Task: estimate the HSE06 result for WCo$_2$Cu (I4/mmm).
Answer: density of states within about 0.2 eV of the Fermi energy 0.391 states/eV per atom and Fermi velocity averaged over the Fermi surface 5.571 10⁵ m/s